First-principles data

Within LDA, a neutral P_Al center (3-fold site) in Ga2AlN2P [No. 8] (24-site supercell, all Δμ = 0 relative to the elemental phases) (remark: doubtful: it includes the strain energy of another functional's geometry) is found to have a formation energy of 2.99 eV.
Within MACE-MPA-0+D3(BJ) (machine-learned potential), a neutral Mo vacancy in a sheet of MoSe2 (36-atom cell, Se-rich) is found to have a formation energy of 1.84 eV.
A neutral V_O center (next to 2 Al) in ScAlO3 [No. 155] (40-site supercell, all Δμ = 0 relative to the elemental phases) was studied in r2SCAN+rVV10 (remark: doubtful: it includes the strain energy of another functional's geometry), where its formation energy equals 7.42 eV.
A neutral Sn vacancy in KRbSn2O3 [R-3m] (28-atom cell, from the pure elements) was studied in PBEsol, where its formation energy equals 4.38 eV.
Within PET-OMat-S (machine-learned potential), a neutral V_Ge center in ordered Ge0.25Si0.75 [No. 31] (in-plane strain: +1.5% biaxial, plane: (001), cell size: 32 atoms, μ_Si at the Si-rich limit) is found to have a formation energy of 3.69 eV.
Within PBEsol, a neutral V_Sc center (site 1 of 2) in Sc2InAl3N6 [No. 38] (24-site supercell, all Δμ = 0 relative to the elemental phases) (remark: doubtful: it includes the strain energy of another functional's geometry) is found to have a formation energy of 9.34 eV.
A neutral Gd_In center in GdInN2 [No. 166] (28-site supercell, all Δμ = 0 relative to the elemental phases) was studied in PBE, where its formation energy equals -3.40 eV.
Within PBEsol, a neutral As-on-P antisite (next to 3 Al and 1 In) in InAl2P2As [P3m1] (24-atom cell, from the pure elements) (remark: doubtful) is found to have a formation energy of 0.15 eV.
Within PBE+D3(BJ), a neutral V_Bi center (site 2 of 3) in BiSbTe3 [No. 8] (40-site supercell, all Δμ = 0 relative to the elemental phases) is found to have a formation energy of 2.04 eV.
Within SevenNet-l3i5 (machine-learned potential), a neutral O vacancy (site 2 of 2) in MgZnO2 [Cmmm] (32-atom cell, from the pure elements) is found to have a formation energy of 5.11 eV.
A neutral W interstitial in TaW2MoSe8 [Pmm2] (24-atom cell, from the pure elements) was studied in rev-vdW-DF2 (remark: doubtful: the cells may differ in a second way, such as a distortion that only some of them made, so their differences needn't come from the stated change), where its formation energy equals 2.79 eV.
Within vdW-DF-cx, a neutral V_Ag center in AgAuF4 [No. 140] (24-site supercell, all Δμ = 0 relative to the elemental phases) (remark: doubtful: it includes the strain energy of another functional's geometry) is found to have a formation energy of 1.90 eV.
A neutral V_Si center (9-fold site) in Sr5Si3 [No. 140] (in the silicon-rich limit, using a cell of 32 atoms) was studied in optB88-vdW (remark: doubtful: it includes the strain energy of another functional's geometry), where its formation energy equals 1.75 eV.
A neutral V_N center in Ta3CN2 [No. 155] (24-site supercell, all Δμ = 0 relative to the elemental phases) was studied in revTPSS (remark: doubtful: it includes the strain energy of another functional's geometry), where its formation energy equals 3.90 eV.
A neutral O vacancy (site 3 of 4) in BaSrTi2O6 [Pm] (30-atom cell, from the pure elements) was studied in PBEsol, where its formation energy equals 5.30 eV.
Within MACE-MPA-0 (machine-learned potential), a neutral O vacancy (site 1 of 4) in HfZrO4 [Pc] (24-atom cell, from the pure elements) is found to have a formation energy of 5.99 eV.
A neutral V_Sb center (site 4 of 6) in Ga2AlSb3 [No. 6] (24-site supercell, all Δμ = 0 relative to the elemental phases) was studied in LDA (remark: doubtful: it includes the strain energy of another functional's geometry), where its formation energy equals 3.09 eV.
Within PBE, a neutral V_Hf center in ordered SrHf0.5Zr0.5O3 [No. 127] (40-site supercell, all Δμ = 0 relative to the elemental phases) is found to have a formation energy of 16.71 eV.
A neutral V_Se center (site 1 of 3) in Sn2PtS3Se3 [No. 8] (36-site supercell, all Δμ = 0 relative to the elemental phases) was studied in r2SCAN+rVV10, where its formation energy equals 1.93 eV.
Within optB88-vdW, a neutral Se-on-W antisite in WMoS2Se2 [P3m1] (24-atom cell, from the pure elements) (remark: doubtful: it includes the strain energy of another functional's geometry) is found to have a formation energy of 5.95 eV.
A neutral O vacancy (next to 2 Al, 1 In and 1 Mg) in MgInAlO4 [Imma] (28-atom cell, from the pure elements) was studied in PBEsol, where its formation energy equals 5.14 eV.
A neutral P_As center (site 4 of 5) in Ga2Al5P2As5 [No. 8] (42-site supercell, all Δμ = 0 relative to the elemental phases) was studied in PBE, where its formation energy equals -0.24 eV.
Within PBE+D3(BJ), a neutral Li_i center in beta-MgCl2 [No. 164] (in the magnesium-rich limit, using a cell of 27 atoms) is found to have a formation energy of 1.57 eV.
Within MACE-MPA-0 (machine-learned potential), a neutral V_Ge center (site 2 of 5) in ordered Si0.125Ge0.875 [No. 25] (in the silicon-rich limit, using a cell of 32 atoms) is found to have a formation energy of 1.82 eV.
Within PET-OMat-S (machine-learned potential), a neutral Li_i center in Al6N5P [No. 156] (36-site supercell, all Δμ = 0 relative to the elemental phases) is found to have a formation energy of 1.02 eV.
Within PET-OMat-S (machine-learned potential), a neutral V_As center in HfAsI [No. 156] (biaxial ε_∥ = -1%, (0001) plane in the ordered lattice's basis, cell size 27 atoms, μ_i at pure-element values) (remark: doubtful: it includes the strain energy of another functional's geometry) is found to have a formation energy of 2.43 eV.
Within WC, a neutral Te_i center in ordered Hg0.5Zn0.5Se0.5Te0.5 [No. 160] (28-site supercell, all Δμ = 0 relative to the elemental phases) (remark: doubtful: it includes the strain energy of another functional's geometry) is found to have a formation energy of 1.87 eV.
A neutral Te_In center (site 1 of 3) in ordered In0.5Ga0.5Te [No. 6] (24-site supercell, all Δμ = 0 relative to the elemental phases) was studied in PET-OMat-S (machine-learned potential), where its formation energy equals 0.65 eV.
A neutral O_i center in ordered Sn0.25Ge0.25Si0.5O2 [No. 5] (24-site supercell, all Δμ = 0 relative to the elemental phases) was studied in PBE, where its formation energy equals 1.66 eV.
Within rVV10, a neutral V_As center (5-fold site) in Zr2As3Se [No. 99] (24-site supercell, all Δμ = 0 relative to the elemental phases) (remark: doubtful: it includes the strain energy of another functional's geometry) is found to have a formation energy of 2.20 eV.
Within r²SCAN, a neutral As_i center in wurtzite InAs (in the arsenic-rich limit, using a cell of 36 atoms) is found to have a formation energy of 2.57 eV.
Within MACE-MPA-0 (machine-learned potential), a neutral In-on-Sc antisite in ScCu2InO4 [P-3m1] (32-atom cell, from the pure elements) is found to have a formation energy of 5.30 eV.